DFT results

Li2ZnCl4 (I4_1/amd), substitutional selenium impurity at the chlorine site (SeCl), 1 in 16 / SevenNet-l3i5 (machine-learned potential) / substitution energy E_sub 2.68 eV
Nb3Al8 (C2/m), substitutional germanium impurity at the aluminum site (GeAl) (site 2 of 4), 1 in 24 / PET-MAD-S 1.6 (machine-learned potential) / substitution energy E_sub 0.15 eV
roquesite (CuInS2), substitutional manganese impurity at the copper site (MnCu), 1 in 8 / PBE / substitution energy E_sub 0.32 eV
GeSi2O6 (C2), Ga substituting for Si, 1 in 8 / SevenNet-0 (machine-learned potential) / substitution energy E_sub 4.94 eV
Ta2SiGe (Imm2), Sb substituting for Si, 1 in 8 / r2SCAN / substitution energy E_sub 1.40 eV
HfTiS4 (P3m1), In substituting for Ti, 1 in 4 / vdW-DF-cx (remark: doubtful: it includes the strain energy of another functional's geometry) / substitution energy E_sub 3.69 eV
HfZrGe2O8 (I-4), substitutional bismuth impurity at the germanium site (BiGe) (site 2 of 2), 1 in 4 / PBEsol / substitution energy E_sub 3.70 eV
Al2GaB3N3P3 (P-62m), substitutional silicon impurity at the aluminum site (SiAl), 1 in 6 / r2SCAN+D3(BJ) (remark: doubtful: it includes the strain energy of another functional's geometry) / substitution energy E_sub 0.15 eV